First-principles data

PET-OMat-S (machine-learned potential) predicts that Ga2Al2N3P in P3m1 (remark: without LO-TO splitting) has a highest Γ-point phonon frequency of 704 1/cm. WC gives the Ti-Ga-Al compound TiGa2Al in I-4m2, #119 a theoretical E_gap of 0.00 eV. HSE06 gives Ag3B in P6322 (on the lattice of Pd3B) a N(E) within ~0.2 eV of EF of 0.137 states/eV per atom. r²SCAN gives cesium copper rhodium chloride (CsCu2RhCl6) in R-3, #148 (at 6 GPa) a lowest ω_opt(Γ) (< 0 if imaginary) of 31.43 1/cm.